Simulation summary

| compound | case | method | binding energy Eb of the molybdenum 3d5/2 level with respect to the Fermi energy after calibration to one experimental line [eV] | ΔBE(Mo 3d5/2) vs. the substrate peak [eV] | ΔBE_initial(Mo 3d5/2) vs. substrate peak [eV] | Mo 3d5/2 final-state shift vs. the substrate line [eV] |
|---|---|---|---|---|---|---|
| O(2×1)/Mo(110) with threefold-hollow adsorption at θ_O = 0.5 | surface Mo atom (bonded to O and 10 Mo, and to C of the adsorbate; 1.2 Å below the adsorbate-free surface's top heavy atom) beside intact adsorbed CO2, coverage = 0.89/nm2 | r²SCAN ΔSCF on r²SCAN+rVV10 geometries | 227.90 | 0.00 | 0.06 | -0.06 |